r2SCAN+rVV10 gives monoclinic RuPdSbTe3 in No. 4 a net magnetic moment of 0.00 μB/atom.
HSEsol gives monoclinic Ba24LiSb6I29 in No. 12 a net magnetic moment of 0.00 μB/atom.
r²SCAN gives Ta16Os16Ir16Zn15Al in I-43m a net magnetic moment of 0.00 μB/atom.
r²SCAN gives CaNi4Ga6 in P-6m2 a net magnetic moment of 0.00 μB/atom.
r²SCAN predicts that monoclinic Mo9Hf7Si8 in No. 6 has a net magnetic moment of 0.00 μB/atom.
r2SCAN+rVV10 predicts that tetragonal ThPtTe in No. 129 has a net magnetic moment of 0.00 μB/atom.
r2SCAN+rVV10 gives K2NaSc4Cu5Sn5 in P3m1 a net magnetic moment of 0.00 μB/atom.
r²SCAN gives triclinic KSbS2 in No. 1 a net magnetic moment of 0.00 μB/atom.
r²SCAN predicts that tetragonal GaCoBaGe2 in No. 107 has a net magnetic moment of 0.00 μB/atom.
r2SCAN+rVV10 gives monoclinic NbTeI3 in No. 13 a net magnetic moment of 0.00 μB/atom.
r²SCAN gives CaRu2B2 in Fddd a net magnetic moment of 0.00 μB/atom.
r2SCAN+rVV10 gives rhombohedral WMg2Sr4TeO12 in No. 148 a net magnetic moment of 0.00 μB/atom.
r²SCAN predicts that triclinic AuNa7Si4O12 in No. 1 has a net magnetic moment of 0.00 μB/atom.
r²SCAN gives rhombohedral BiPd4 in No. 166 a net magnetic moment of 0.00 μB/atom.
r2SCAN+rVV10 predicts that tetragonal AlP (aluminum phosphide) in No. 129 has a net magnetic moment of 0.00 μB/atom.
r2SCAN+rVV10 gives tetragonal AlHg2AgO4 in No. 114 a net magnetic moment of 0.00 μB/atom.
r2SCAN+rVV10 gives triclinic SiO2 (silica) in No. 2 a net magnetic moment of 0.00 μB/atom.
r²SCAN predicts that TaReBe in Cmcm has a net magnetic moment of 0.00 μB/atom.
r²SCAN gives tetragonal Ir3CoTa2 in No. 109 a net magnetic moment of 0.00 μB/atom.
r2SCAN+rVV10 predicts that orthorhombic IrN3F2 in No. 43 has a net magnetic moment of 0.00 μB/atom.
GGA-PBEsol predicts that rhombohedral Pt6La4CaNaAs6 in No. 148 has a net magnetic moment of 0.00 μB/atom.
r²SCAN predicts that trigonal AgMgAcAs2 in No. 156 has a net magnetic moment of 0.00 μB/atom.
HSEsol gives tetragonal Cu3AsS4 in No. 121 a net magnetic moment of 0.00 μB/atom.
r²SCAN predicts that brannerite-type zinc metavanadate in No. 12 has a net magnetic moment of 0.00 μB/atom.